Ba₂RuH₆ (Fm3̄m, #225) / r2SCAN / single-axis rms displacement u_rms (Ba, 298 K): 0.101 Å / single-axis rms displacement u_rms (Ru, 298 K): 0.086 Å / single-axis rms displacement u_rms (H, 298 K): 0.164 Å